With HSE06, we obtain for V_Ge near the SiO₂/Si₀.₇₅Ge₀.₂₅(110) interface with Si₀.₇₅Ge₀.₂₅ coherently strained to Si (6.5 Å from interface 2 on the Si₀.₇₅Ge₀.₂₅ side, at a site with 1 Ge and 3 Si nearest neighbours) (remark: one site in one model; shallow levels aren't counted; includes a wider rearrangement of the stack) a q(EF = E_VBM), Si₀.₇₅Ge₀.₂₅ of 0.00 e and a lowest-energy charge state with the Fermi level at the Si₀.₇₅Ge₀.₂₅ CBM of -2 e.
With HSE06, we obtain for N on Si's site near the interface of pseudomorphic Si0.75Ge0.25 on Si(001) (0.3 Å from interface 1 on the Si₀.₇₅Ge₀.₂₅ side, at a site with 1 Ge and 3 Si nearest neighbours) (remark: one site in one model; shallow levels aren't counted) a q(EF = E_VBM), Si₀.₇₅Ge₀.₂₅ of 1 e and a lowest-energy charge state with the Fermi level at the Si₀.₇₅Ge₀.₂₅ CBM of -1 e.